Simulation summary

Ga1 In1 O3 (No. 8) (under uniaxial strain of +1.6% in the [001] direction) was studied in CHGNet 0.3.0 (machine-learned potential), where its strain energy equals 1.069 meV atom⁻¹ and its uniaxial normal stress (compression negative) equals 1.442 GPa.